Within HSEsol, thenardite-type cadmium orthosilicate is found to have a bulk modulus B of 136 GPa. When it is measured, the bulk modulus is 119.5 GPa (thenardite structure, high-pressure structure refinement).

scheelite-type CaMoO4 (I41/a) was studied in DFT-PBE, where its bulk modulus B equals 73 GPa. In experiments on it, the bulk modulus is 83 GPa.